- Ba0.5Pb0.5Hf0.5Ti0.5O3/LaInO3 interface, coherently strained to (001)-oriented LaInO3: a dielectric-dependent hybrid+SOC (remark: this method failed a lab check: barrier for electrons) CBO (LaInO3 relative to Ba0.5Pb0.5Hf0.5Ti0.5O3) 0.904 eV
- InAs0.375P0.4375Sb0.1875/GaSb on GaSb(001): HSE06+SOC CBO (GaSb relative to InAs0.375P0.4375Sb0.1875) 0.652 eV, VBO (InAs0.375P0.4375Sb0.1875 relative to GaSb) -0.515 eV, theoretical bandgap of InAs0.375P0.4375Sb0.1875 0.452 eV, theoretical bandgap of GaSb 0.589 eV
- Ge/Ge0.59375Si0.40625 interface, coherently strained to (001)-oriented Si: HSE06+SOC CBO (Ge0.59375Si0.40625 relative to Ge) -0.181 eV, VBO (Ge relative to Ge0.59375Si0.40625) 0.439 eV, theoretical bandgap of Ge 0.455 eV, theoretical bandgap of Ge0.59375Si0.40625 0.713 eV
- YLuO3/KTaO3 interface, coherently strained to (001)-oriented KTaO3: a dielectric-dependent hybrid+SOC (remark: this method failed a lab check: barrier for electrons) CBO (KTaO3 relative to YLuO3) -2.956 eV
- SrGeO3/LaAlO3 interface, coherently strained to (001)-oriented SrGeO3: a dielectric-dependent hybrid+SOC (remark: this method failed a lab check: barrier for electrons) CBO (LaAlO3 relative to SrGeO3) 3.127 eV
- ZnSe0.3125Te0.6875/Hg0.6875Cd0.3125Se on GaSb(001): HSE06+SOC CBO (Hg0.6875Cd0.3125Se relative to ZnSe0.3125Te0.6875) -1.751 eV, VBO (ZnSe0.3125Te0.6875 relative to Hg0.6875Cd0.3125Se) 0.237 eV, theoretical bandgap of ZnSe0.3125Te0.6875 1.699 eV, theoretical bandgap of Hg0.6875Cd0.3125Se 0.185 eV
- AlP/Ga0.1875Al0.8125P interface, coherently strained to (001)-oriented GaP: HSE06+SOC CBO (Ga0.1875Al0.8125P relative to AlP) 0.110 eV, VBO (AlP relative to Ga0.1875Al0.8125P) -0.106 eV, theoretical bandgap of AlP 2.204 eV, theoretical bandgap of Ga0.1875Al0.8125P 2.208 eV
- Zn0.8125Mg0.1875O/ZnO interface, coherently strained to (10−10)-oriented GaN: HSE06+SOC CBO (ZnO relative to Zn0.8125Mg0.1875O) -0.233 eV, theoretical bandgap of Zn0.8125Mg0.1875O 2.847 eV, theoretical bandgap of ZnO 2.475 eV
- Ge0.09375Si0.90625/Ge0.25Si0.75 interface, coherently strained to (001)-oriented Si0.25Ge0.75: HSE06+SOC CBO (Ge0.25Si0.75 relative to Ge0.09375Si0.90625) 0.127 eV, VBO (Ge0.09375Si0.90625 relative to Ge0.25Si0.75) -0.071 eV, theoretical bandgap of Ge0.09375Si0.90625 0.648 eV, theoretical bandgap of Ge0.25Si0.75 0.704 eV
- In0.25Al0.4375Ga0.3125Sb/GaSb0.875As0.125 interface, coherently strained to (001)-oriented GaSb: HSE06+SOC CBO (GaSb0.875As0.125 relative to In0.25Al0.4375Ga0.3125Sb) -0.514 eV, VBO (In0.25Al0.4375Ga0.3125Sb relative to GaSb0.875As0.125) -0.094 eV, theoretical bandgap of In0.25Al0.4375Ga0.3125Sb 1.046 eV, theoretical bandgap of GaSb0.875As0.125 0.438 eV
- InSb0.875As0.125/InSb interface, coherently strained to (001)-oriented InSb: HSE06+SOC (remark: a layer has next to no gap) CBO (InSb relative to InSb0.875As0.125) 0.180 eV, VBO (InSb0.875As0.125 relative to InSb) -0.007 eV, theoretical bandgap of InSb0.875As0.125 -0.097 eV, theoretical bandgap of InSb 0.077 eV
- SrSnO3/SrZrO3 interface, coherently strained to (001)-oriented LaScO3: a dielectric-dependent hybrid+SOC (remark: this method failed a lab check: barrier for electrons) CBO (SrZrO3 relative to SrSnO3) 1.754 eV
- β-In0.5Al1.5O3/β-Ga1.5Al0.5O3 interface, coherently strained to (010)-oriented β-In0.5Al1.5O3: a dielectric-dependent hybrid+SOC CBO (β-Ga1.5Al0.5O3 relative to β-In0.5Al1.5O3) -0.325 eV, theoretical bandgap of β-In0.5Al1.5O3 6.116 eV, theoretical bandgap of β-Ga1.5Al0.5O3 5.468 eV
- In0.5Ga0.5As0.4375Sb0.5625/GaSb interface, coherently strained to (001)-oriented GaSb: HSE06+SOC CBO (GaSb relative to In0.5Ga0.5As0.4375Sb0.5625) 0.471 eV, VBO (In0.5Ga0.5As0.4375Sb0.5625 relative to GaSb) -0.187 eV, theoretical bandgap of In0.5Ga0.5As0.4375Sb0.5625 0.305 eV, theoretical bandgap of GaSb 0.589 eV
- Si0.25Ge0.6875Sn0.0625/Ge on Ge(001): HSE06+SOC CBO (Ge relative to Si0.25Ge0.6875Sn0.0625) -0.025 eV, VBO (Si0.25Ge0.6875Sn0.0625 relative to Ge) -0.090 eV, theoretical bandgap of Si0.25Ge0.6875Sn0.0625 0.831 eV, theoretical bandgap of Ge 0.716 eV
- Na0.5K0.5TaO3/Ba0.5Ca0.5Zr0.25Ti0.75O3 interface, coherently strained to (001)-oriented Na0.5K0.5TaO3: a dielectric-dependent hybrid+SOC (remark: this method failed a lab check: barrier for electrons) CBO (Ba0.5Ca0.5Zr0.25Ti0.75O3 relative to Na0.5K0.5TaO3) -0.099 eV
- Si/Ge0.875Sn0.125 on Ge(110): HSE06+SOC CBO (Ge0.875Sn0.125 relative to Si) 0.255 eV, VBO (Si relative to Ge0.875Sn0.125) -0.835 eV, theoretical bandgap of Si 0.845 eV, theoretical bandgap of Ge0.875Sn0.125 0.266 eV
- β-AlGaO3/β-Ga2O3 interface, coherently strained to (010)-oriented β-Al1.5In0.25Ga0.25O3: a dielectric-dependent hybrid+SOC CBO (β-Ga2O3 relative to β-AlGaO3) -1.132 eV, theoretical bandgap of β-AlGaO3 6.339 eV, theoretical bandgap of β-Ga2O3 5.195 eV
- Ga0.25In0.75P/AlSb0.125P0.875 interface, coherently strained to (110)-oriented GaAs: HSE06+SOC CBO (AlSb0.125P0.875 relative to Ga0.25In0.75P) -0.113 eV, VBO (Ga0.25In0.75P relative to AlSb0.125P0.875) 0.175 eV, theoretical bandgap of Ga0.25In0.75P 1.621 eV, theoretical bandgap of AlSb0.125P0.875 1.683 eV
- In0.6875Al0.25Ga0.0625P/Al0.5In0.5As interface, coherently strained to (110)-oriented InP: HSE06+SOC CBO (Al0.5In0.5As relative to In0.6875Al0.25Ga0.0625P) 0.016 eV, VBO (In0.6875Al0.25Ga0.0625P relative to Al0.5In0.5As) -0.220 eV, theoretical bandgap of In0.6875Al0.25Ga0.0625P 1.623 eV, theoretical bandgap of Al0.5In0.5As 1.420 eV
- Si0.1875Ge0.8125/Ge on Si0.75Ge0.25(110): HSE06+SOC CBO (Ge relative to Si0.1875Ge0.8125) 0.036 eV, VBO (Si0.1875Ge0.8125 relative to Ge) -0.205 eV, theoretical bandgap of Si0.1875Ge0.8125 0.601 eV, theoretical bandgap of Ge 0.432 eV
- CdTe0.3125S0.6875/Hg0.625Cd0.375S0.25Se0.75 interface, coherently strained to (001)-oriented GaSb: HSE06+SOC CBO (Hg0.625Cd0.375S0.25Se0.75 relative to CdTe0.3125S0.6875) -0.891 eV, VBO (CdTe0.3125S0.6875 relative to Hg0.625Cd0.375S0.25Se0.75) 0.017 eV, theoretical bandgap of CdTe0.3125S0.6875 1.298 eV, theoretical bandgap of Hg0.625Cd0.375S0.25Se0.75 0.424 eV
- LaAlO3/LaGaO3 interface, coherently strained to (001)-oriented LaGaO3: a dielectric-dependent hybrid+SOC (remark: this method failed a lab check: barrier for electrons) CBO (LaGaO3 relative to LaAlO3) 0.286 eV
- In0.1875Al0.5Ga0.3125N/Al0.0625Ga0.9375N on GaN(10−10): HSE06+SOC CBO (Al0.0625Ga0.9375N relative to In0.1875Al0.5Ga0.3125N) 0.055 eV, theoretical bandgap of In0.1875Al0.5Ga0.3125N 3.407 eV, theoretical bandgap of Al0.0625Ga0.9375N 3.323 eV